HSE06 on r²SCAN geometries predicts that a Zn atom (bonded to 4 O; 2.56 Å from the defect) at an O vacancy holding two H (charge +2; as one H on metal and a hydroxyl; the missing O was bonded to 2 In, 1 Ga and 1 Zn; nearest metals Ga at 1.9 Å, Zn at 2.1 Å, In at 2.3 Å, In at 2.5 Å and Zn at 3.3 Å) in a-InGaZnO4 model prepared by cooling at 3 K/ps (remark: such values missed their lab check; a learned potential made the glass) has a ⁶⁷Zn quadrupole coupling constant (C_Q) of 9.6 MHz.